{"compound": "orthorhombic intermetallic ScMn2", "space_group": "No. 63", "system": "(001)-oriented surface, outermost layer a half-occupied layer of Mn, subsurface Sc", "method": "DFT-r2SCAN", "sphere-integrated magnetic moment of the topmost manganese atoms [Bohr magnetons]": 4.12}
{"compound": "orthorhombic Tm3Fe4Ge4 (thulium iron germanide)", "space_group": "No. 71", "system": "(101)-oriented surface, outermost layer a half-occupied layer of Tm, subsurface Tm and Ge", "method": "DFT-r2SCAN", "remark": "4f moments left out", "sphere-integrated magnetic moment of the topmost iron atoms [Bohr magnetons]": 2.85}
{"compound": "tetragonal intermetallic ZrMnRh2", "space_group": "No. 123", "system": "(001)-oriented surface, outermost layer a half-occupied layer of Rh, subsurface ZrMn", "method": "DFT-r2SCAN", "sphere-integrated magnetic moment of the topmost rhodium atoms [Bohr magnetons]": 0.47, "sphere-integrated magnetic moment of the topmost manganese atoms [Bohr magnetons]": 3.98}
{"compound": "D019 Mn3Ge", "system": "(10-10)-oriented surface, outermost layer MnGe, subsurface 2 Mn", "method": "DFT-r2SCAN", "sphere-integrated magnetic moment of the topmost manganese atoms [Bohr magnetons]": 4.05}
{"compound": "Ba10Cu5O17", "space_group": "P-1", "system": "(001) surface, ending in half a plane of Cu over O and BaO", "method": "DFT-r2SCAN", "sphere-integrated magnetic moment of the topmost copper atoms [Bohr magnetons]": 0.34}
{"compound": "cubic Laves phase Co2Hf", "system": "(110)-oriented surface, outermost layer a half-occupied layer of Co, subsurface HfCo", "method": "DFT-r2SCAN", "sphere-integrated magnetic moment of the topmost cobalt atoms [Bohr magnetons]": 1.72}
{"compound": "orthorhombic Eu2AuGe3 (europium gold germanide)", "space_group": "No. 69", "system": "(111)-oriented surface, outermost layer 2 Ge, subsurface 2 Eu", "method": "DFT-r2SCAN", "sphere-integrated magnetic moment of the topmost europium atoms [Bohr magnetons]": 6.81}
{"compound": "orthorhombic BaCuO2 (barium copper oxide)", "space_group": "No. 63", "system": "(010)-oriented surface, outermost layer Ba, subsurface 2 O", "method": "DFT-r2SCAN", "sphere-integrated magnetic moment of the topmost copper atoms [Bohr magnetons]": 0.57}